Calculated properties

La3Cu2Sn2 (Immm), (100) surface, 6.6 Å film by LDA -> net magnetization 0.00 μ_B/atom
Pt₃Ni(110) surface (Pmmm, no. 47), film 4.4 angstroms in thickness by PBEsol -> net magnetization 0.40 μ_B/atom
BaMnP₂Se₈ (P3̄, no. 147) by PBEsol+SOC -> net magnetization 0.25 μ_B/atom
perovskite InCrO₃(100) surface, film 10.7 angstroms in thickness by PBEsol (remark: not the ground state) -> net magnetization 0.60 μ_B/atom
Zr2CrZn (P4/mmm), (110) surface, 11.5 Å film by HSE06 -> net magnetization 0.53 μ_B/atom
Mn2Pd6Ag (C2/m), (100) surface, 16.4 Å film by PBEsol (remark: not the ground state) -> net magnetization 1.05 μ_B/atom
Na₄Zn₂FeCuF₁₂ (Cm, no. 8) by optPBE-vdW -> net magnetization 0.22 μ_B/atom
V₂CrRh₅ (Amm2, no. 38) by r2SCAN+rVV10 (remark: not the ground state) -> net magnetization 0.32 μ_B/atom
CaCoSb₂(101) surface (P4/nmm, no. 129), film 7.8 angstroms in thickness by MGGAC -> net magnetization 0.56 μ_B/atom
γ′-TiCo₃(311) surface, film 4.3 angstroms in thickness by r2SCAN (remark: doubtful) -> net magnetization 0.82 μ_B/atom
Ba₃IrO₇ (P4/mbm, no. 127) by r2SCAN (remark: doubtful) -> net magnetization 0.09 μ_B/atom
Fe₅Si (P3̄m1, no. 164) by WC -> net magnetization 1.61 μ_B/atom
Li₂Sc₂Ti₃RuO₁₂ (P1, no. 1) by PBEsol -> net magnetization 0.10 μ_B/atom
FeCu2Co2Pt4 (Cm) by r2SCAN -> net magnetization 0.94 μ_B/atom
cupric sulfate (P2₁/m, no. 11), two-dimensional structure, layer number N = 1 by rVV10 (remark: not the ground state) -> net magnetization 0.17 μ_B/atom
MnBiO₄ (Cmmm, no. 65) by HSE06 -> net magnetization 0.61 μ_B/atom